Simulation summary

We ran r2SCAN+rVV10 on the etch step (*Si)GeCl3 → *SiCl + GeCl2(g) (GeCl2 leaving; once the site has reacted with 2 HCl) on Si₀.₅Ge₀.₅(100)-(2×1):Cl (one Cl per dimer atom) (at the Ge that starts bonded to Cl at 2.15, Cl at 2.15, Cl at 2.15 and Si at 2.43 Å, whose 2.15 Å bond breaks, whose 2.43 Å bond breaks, 1.22 nm² cell) (remark: includes the strain of a crowded layer; one random arrangement of the alloy) and found that its Si-Cl distance at the transition state (a bond that the reaction forms) is 2.24 Å, its germanium–chlorine separation in the transition state for the bond that breaks is 2.69 Å and its germanium–silicon separation in the transition state for the bond that breaks is 2.65 Å.